DFT results

Calculations on breakdown of SiH2(CH3)2 already adsorbed on ruthenium (0001) into SiH2CH3* and CH3* with RPBE//rev-vdW-DF2 (remark: it probably has a faster way to split; only an estimate, as no saddle converged; a reactant or product has no intact minimum) yield an ETS relative to the gas-phase reactant of -0.93 eV.

With rev-vdW-DF2, we obtain for the reaction TiCpCl3* → TiCpCl2* + Cl* on Si-terminated C54-TiSi2(111) precovered with 18.4 Si per nm² (1.36 nm² cell) (remark: this method missed its lab check on clean surfaces' barriers; the surface itself rearranges; the layer rearranges into a lower form than its reference; the layer is metastable; only an estimate, as no saddle converged; a reactant or product has no intact minimum) an ETS relative to the gas-phase reactant of -1.19 eV and a transition-state energy relative to that on the clean surface, both referenced to the gas phase of -0.99 eV.